Simulation summary

hydroxylated anatase TiO2(001), with 4.7 terminal OH per nm², recoil ejection of H from the surface, kick along the outward normal to the H atom, which has 1 H-O bond to the surface and is outermost, 1.28 nm² cell at 0 K, one trajectory after a recoil of 5.955 eV / r2SCAN molecular dynamics / outward normal displacement of H at t = 1.71 fs 0.53 Å / outward normal displacement of H at t = 4.1 fs 1.03 Å / outward normal displacement of H at t = 8.46 fs 1.55 Å / outward normal displacement of H at t = 15.19 fs 2.03 Å
cristobalite-like GeSe2 (I-42d, tetragonal), Pt interstitial defect (Pt_i) / r2SCAN+rVV10 with HSE06 band edges (remark: a lower state may be missing; such peaks were too low in GaN) / vertical emission energy for radiative hole capture by the -2 state 1.22 eV
hafnon (HfSiO4), B–vacancy complex (BSi–VO), +2 charge state, S = 1/2, symmetry close to Cs / PBEsol on HSE06 geometries / net spin magnetization summed over all B sites -0.01 electrons / net spin magnetization summed over all Hf sites -0.01 electrons / net spin magnetization summed over all O sites 1.02 electrons / net spin magnetization summed over all Si sites 0.00 electrons
N diffusion along the coincidence interface of Mo(001) with TiN(001), near-coincidence 8:9 cell, rotated through 45°, TiN layer under -0.7% and -0.7% in-plane strain / r2SCAN (remark: this method missed its lab check; an idealized interface) / energy penalty for substitutional occupancy by N relative to its most stable state there 0.00 eV / energy of N in the interstitial position above its ground-state configuration there 0.10 eV
interstitial H near the interface of SiO2 on the polar faces of 4H-SiC (model 3), 4.7 Å into the 4H-SiC from interface 2, the C face, (000-1), of 4H-SiC against SiO2, bonded to 1 C at charge +1, bonded to 3 Si at charge -1 / HSE06 (remark: one site in one model; a metastable level; this method missed its lab check) / thermodynamic transition level ε(0/-1) relative to the valence band maximum of amorphous SiO2 4.01 eV / conduction band minimum of amorphous SiO2 minus the (0/-1) charge transition level 3.46 eV
cubic rocksalt (B1) AlN with beryllium and zirconium substituting 16.7% and 16.7% of the cations, respectively, zero stress, one Al32Be8Zr8N48 special quasirandom structure (SQS) / HSE06 on r2SCAN+rVV10 geometries (remark: not checked against measurements) / VBM relative to wurtzite, aligned at the anions 0.18 eV / CBM relative to wurtzite CBM (aligned at the anions) -0.28 eV
bixbyite In2O3 (Ia-3, cubic), substitutional N on the O site (NO), spin-polarized, total moment 0 μB at charge state +5 and 1 μB at charge state +4 / HSE06 (remark: it has rearranged away from the named sites; an unsure charge correction; the same atoms are lower as another defect; such values missed their lab check) / E_rel (q = +5, from the q = +4 geometry) 1.33 eV / Huang–Rhys factor S for relaxation in charge state +5 from the geometry of charge state +4 42 / ħω_eff, charge state q = +5, along the +5/+4 configuration coordinate 28 meV / E_rel (q = +4, from the q = +5 geometry) 1.43 eV / Huang–Rhys factor S for relaxation in charge state +4 from the geometry of charge state +5 46 / ħω_eff, charge state q = +4, along the +5/+4 configuration coordinate 28 meV
Ti (P63/mmc, hexagonal), Ni diffusion via vacancies, Ti-site substitutional–vacancy pair, vacancy also on the Ti site / r2SCAN (remark: this method missed its lab check on differences between solutes; a lower path may be missing) / diffusion activation energy at the equilibrium vacancy concentration 3.08 eV / extrinsic diffusion activation energy (fixed vacancy concentration) 0.74 eV